DFT results

| Formula | Case | Method | Remark | Result |
|---|---|---|---|---|
| perovskite-type CaTiO3 co-doped on the Ti sublattice with 1 Ga and 1 Nb per 8 formula units | lowest arrangement found, stress-free, space group P1 | r2SCAN+rVV10 | not checked against measurements | calculated band-gap energy 2.7 eV |
| antipolar Pbca-HfO2 with 6.25% of the host cations replaced by aluminum and 1.56% of the oxygen sites left vacant to compensate | clamped to the polar phase's (111) plane at -1% biaxial strain, in its own lowest orientation, one quasi-random Hf30Al2O63 cell | HSE06 on r2SCAN+rVV10 geometries | not checked against measurements | calculated band-gap energy (counting any defect levels) 5.3 eV |
| non-polar orthorhombic (Pbcn) HfO2 with Ce on 12.5% of the cation sites, with the dopants filling adjacent cation planes in turn, normal to the polar phase's b axis | stress-free, Hf28Ce4O64 cell | r2SCAN | not checked against measurements | calculated band-gap energy (counting any defect levels) 2.3 eV |
| anatase TiO2 with 1 Mg for Ti and 1 O vacancy in 16 formula units | lowest arrangement found, stress-free, space group Pm | DD-PBE0 on r2SCAN+rVV10 geometries | not checked against measurements | calculated band-gap energy 3.8 eV |
| wurtzite AlN with 16.7% Gd on the cation sublattice | (0001) film at -1% biaxial strain, one quasi-random Al40Gd8N48 cell | r2SCAN+rVV10 | the same calculation in HSE06 missed its lab check; 4f levels left out | calculated band-gap energy (counting any defect levels) 3.8 eV |
| germanium-doped zinc blende AlN, 12.5% of cation sites, with vacancy compensation on 4.17% of cation sites | stress-free, one quasi-random Al40Ge6N48 cell | HSE06 on r2SCAN+rVV10 geometries | this method missed its lab check | calculated band-gap energy (counting any defect levels) 3.1 eV |
| Al,Ti-codoped polar orthorhombic (Pca2_1) HfO2 with Al on 6.25% and Ti on 3.12% of the cation sites and compensating vacancies on 1.56% of the O sites | stress-free, one quasi-random Hf29Al2TiO63 cell | HSE06 | not checked against measurements | calculated band-gap energy (counting any defect levels) 5.1 eV |
| TiO2 in the rutile structure with La on 1 of the Ti sites and F on 1 of the O sites in 16 formula units | lowest arrangement found, stress-free, space group Cm | HSE06 on r2SCAN+rVV10 geometries | not checked against measurements; the rutile cell is partly reconstructed; the rutile cell can't hold a distortion that may lower it | calculated band-gap energy 3.5 eV |
| tetragonal ZrO2 (P42/nmc) with cation sites 6.25% occupied by Si and O sites 1.56% vacant, uncompensated | stress-free, one quasi-random Zr30Si2O63 cell | HSE06 | not checked against measurements; the tetragonal cell is distorted, and is tetragonal only on average | calculated band-gap energy (counting any defect levels) 2.2 eV |
| t-HfO2:Ca (P42/nmc) with 3.12% Ca on the cation sublattice and 1.56% charge-compensating V_O on the O sublattice | clamped to the polar phase's (001) plane at 0% biaxial strain, in its own lowest orientation, one quasi-random Hf31CaO63 cell | r2SCAN | not checked against measurements; the tetragonal cell is distorted, and is tetragonal only on average; the atoms moved further after the cell was relaxed, which leaves some stress | calculated band-gap energy (counting any defect levels) 4.8 eV |
| monoclinic (P21/c) ZrO2 with Cd on 6.25% of the cation sites and compensating vacancies on 3.12% of the O sites | stress-free, one quasi-random Zr30Cd2O62 cell | r2SCAN+rVV10 | not checked against measurements | calculated band-gap energy (counting any defect levels) 3.6 eV |
| antipolar orthorhombic ZrO2 (space group Pbca) in which yttrium substitutes for 12.5% of the cations and fluorine for 6.25% of the anions | stress-free, one quasi-random Zr28Y4O60F4 cell | LDA | not checked against measurements | calculated band-gap energy (counting any defect levels) 3.8 eV |
| (Sc, Mo) co-doped rutile TiO2 with 2 Sc and 1 Mo on Ti sites in 8 formula units | lowest arrangement found, stress-free, space group Imm2 | DD-PBE0 on r2SCAN+rVV10 geometries | not checked against measurements | calculated band-gap energy 3.4 eV |
| t-phase HfO2 (space group P42/nmc) with 3.12 cation% Sc and 3.12 cation% Nb | stress-free, one quasi-random Hf30ScNbO64 cell | HSE06 | not checked against measurements; the tetragonal cell is distorted, and is tetragonal only on average | calculated band-gap energy (counting any defect levels) 4.9 eV |
| Pca2₁ HfO2 with 6.25% Ce on the cation sites | (111) film at +1% biaxial strain, one quasi-random Hf30Ce2O64 cell, lowest unconstrained path found for polarization reversal in 32 formula units | HSE06 on r2SCAN+rVV10 geometries | - | calculated band-gap energy (at the transition state) 3.7 eV |
| t-phase Hf0.5Zr0.5O2 (space group P42/nmc) with 6.25 cation% Sc and 3.12 cation% W | stress-free, one quasi-random Zr15Hf14Sc2WO64 cell | PBEsol | not checked against measurements | calculated band-gap energy (counting any defect levels) 2.9 eV |